First-principles data

formula, system, method, remark, result
amorphous InGaZnO4 cooled from the melt at 3 K/ps, hydroxyl's H at interstitial H (charge +1), r2SCAN, "such values missed their lab check, which had only other elements; a learned potential made the glass; some sites include a lasting rearrangement of the glass", "²H quadrupole coupling e²qQ/h (C_Q), average magnitude over 26 sites 0.234 MHz; ²H nuclear quadrupole coupling constant C_Q (absolute value, minimum over 26 sites) 0.145 MHz; upper end of the range of ²H C_Q magnitudes at 26 sites 0.299 MHz; 1σ dispersion in the magnitude of C_Q (e²qQ/h) for ²H over 26 sites 0.040 MHz; absolute ²H quadrupole coupling constant C_Q, averaged over the 4 sites where the attached O is coordinated by 2 In and 1 Zn 0.270 MHz; absolute ²H quadrupole coupling constant C_Q, averaged over the 3 sites where the attached O is coordinated by 1 In and 1 Ga 0.210 MHz"
In-Ga-O in the amorphous phase (In:Ga at. ratio 1:2), hydroxyl's H at interstitial H (charge -1; with two electrons trapped on metals), LAK on r2SCAN geometries, "such values missed their lab check, which had only other elements; a learned potential made the glass; some sites may ionize in a larger cell; most sites include a lasting rearrangement of the glass; most sites are probably less stable than at charge +1", "²H quadrupole coupling e²qQ/h (C_Q), average magnitude over 8 sites 0.258 MHz; ²H nuclear quadrupole coupling constant C_Q (absolute value, minimum over 8 sites) 0.218 MHz; upper end of the range of ²H C_Q magnitudes at 8 sites 0.293 MHz; 1σ dispersion in the magnitude of C_Q (e²qQ/h) for ²H over 8 sites 0.024 MHz"
amorphous Ga-Zn oxide (Ga:Zn = 1:5), H on metal at interstitial H (charge -1), LAK on r2SCAN geometries, "such values missed their lab check, which had only other elements; a learned potential made the glass; some sites include a lasting rearrangement of the glass; most sites probably have a lower form", "²H quadrupole coupling e²qQ/h (C_Q), average magnitude over 8 sites 0.064 MHz; ²H nuclear quadrupole coupling constant C_Q (absolute value, minimum over 8 sites) 0.039 MHz; upper end of the range of ²H C_Q magnitudes at 8 sites 0.077 MHz; 1σ dispersion in the magnitude of C_Q (e²qQ/h) for ²H over 8 sites 0.013 MHz; size of the quadrupole coupling C_Q of ²H (mean over the 3 sites where it's bonded to 2 Zn) 0.065 MHz; size of the quadrupole coupling C_Q of ²H (mean over the 3 sites where it's bonded to 3 Zn) 0.058 MHz"
a-In–Ga–Zn–O with cation ratio In:Ga:Zn = 1:2:1, H on metal at an O vacancy holding two H (charge 0), r2SCAN, "such values missed their lab check, which had only other elements; a learned potential made the glass; some sites include a lasting rearrangement of the glass", "²H quadrupole coupling e²qQ/h (C_Q), average magnitude over 8 sites 0.058 MHz; ²H nuclear quadrupole coupling constant C_Q (absolute value, minimum over 8 sites) 0.040 MHz; upper end of the range of ²H C_Q magnitudes at 8 sites 0.079 MHz; 1σ dispersion in the magnitude of C_Q (e²qQ/h) for ²H over 8 sites 0.014 MHz"
In-Ga-O in the amorphous phase (In:Ga at. ratio 3:1), H on metal at interstitial H (charge -1), LAK on r2SCAN geometries, "such values missed their lab check, which had only other elements; a learned potential made the glass; some sites aren't minima in HSE06; some sites include a lasting rearrangement of the glass; most sites probably have a lower form", "²H quadrupole coupling e²qQ/h (C_Q), average magnitude over 16 sites 0.067 MHz; ²H nuclear quadrupole coupling constant C_Q (absolute value, minimum over 16 sites) 0.034 MHz; upper end of the range of ²H C_Q magnitudes at 16 sites 0.114 MHz; 1σ dispersion in the magnitude of C_Q (e²qQ/h) for ²H over 16 sites 0.021 MHz"
In-Ga-O in the amorphous phase (In:Ga at. ratio 1:1), hydroxyl's H at interstitial H (charge -1; with two electrons trapped on metals), HSE06 on r2SCAN geometries, "such values missed their lab check, which had only other elements; a learned potential made the glass; some sites may ionize in a larger cell; some sites aren't minima in HSE06; most sites include a lasting rearrangement of the glass; most sites are probably less stable than at charge +1", "absolute ²H quadrupole coupling constant C_Q, averaged over the 3 sites where the attached O is coordinated by 1 In and 1 Ga 0.249 MHz; absolute ²H quadrupole coupling constant C_Q, averaged over the 3 sites where the attached O is coordinated by 1 In and 2 Ga 0.215 MHz"
a-In–Ga–Zn–O with cation ratio In:Ga:Zn = 3:1:1, hydroxyl's H at interstitial H (charge +1), r2SCAN, "such values missed their lab check, which had only other elements; a learned potential made the glass; some sites include a lasting rearrangement of the glass", "²H quadrupole coupling e²qQ/h (C_Q), average magnitude over 16 sites 0.252 MHz; ²H nuclear quadrupole coupling constant C_Q (absolute value, minimum over 16 sites) 0.178 MHz; upper end of the range of ²H C_Q magnitudes at 16 sites 0.300 MHz; 1σ dispersion in the magnitude of C_Q (e²qQ/h) for ²H over 16 sites 0.037 MHz"
a-In–Ga–Zn–O with cation ratio In:Ga:Zn = 1:4:1, hydroxyl's H at interstitial H (charge -1; with two electrons trapped on metals), HSE06 on r2SCAN geometries, "such values missed their lab check, which had only other elements; a learned potential made the glass; some sites may ionize in a larger cell; some sites include a lasting rearrangement of the glass; most sites are probably less stable than at charge +1", "²H quadrupole coupling e²qQ/h (C_Q), average magnitude over 8 sites 0.233 MHz; ²H nuclear quadrupole coupling constant C_Q (absolute value, minimum over 8 sites) 0.200 MHz; upper end of the range of ²H C_Q magnitudes at 8 sites 0.298 MHz; 1σ dispersion in the magnitude of C_Q (e²qQ/h) for ²H over 8 sites 0.040 MHz"